Simulation summary

| formula | space group | case | theory | remark | substitution energy [eV] |
|---|---|---|---|---|---|
| paolovite (Pd2Sn) | - | W_Sn center, 1 of 8 replaced | PET-MAD-S 1.6 (machine-learned potential) | - | 2.59 |
| delafossite AgAlO2 | #166 | Nb_Al center, 1 of 13 replaced | LDA | doubtful: it includes the strain energy of another functional's geometry | 3.75 |
| Ag2Al4CuIr | #156 | Ni_Ir center, 1 of 4 replaced | r2SCAN+rVV10 | - | 0.80 |
| AlCu4Ge3Y2 | #115 | In_Al center, 1 of 4 replaced | LDA | doubtful: it includes the strain energy of another functional's geometry | 0.68 |